Mn7Al12 (P-1) / DFT-r2SCAN / atomic volume: 14.5 Å³/atom
NaCaHCl2 (P4/nmm) / DFT-r2SCAN / atomic volume: 19.1 Å³/atom
C19H19NS (P2_1) / r²SCAN+rVV10 / atomic volume: 9.6 Å³/atom
CaLaGe (P-62m) / DFT-r2SCAN / atomic volume: 29.1 Å³/atom
La2Ni2Cu (P4/mbm) / DFT-r2SCAN / atomic volume: 20.6 Å³/atom
Ca4Au (Pm-3m) / DFT-r2SCAN / atomic volume: 38.9 Å³/atom
Rb3Y2AcSe6 (C2/m) / r²SCAN+rVV10 / atomic volume: 32.1 Å³/atom
Ti3TaMo8 (Immm) / DFT-r2SCAN / atomic volume: 15.9 Å³/atom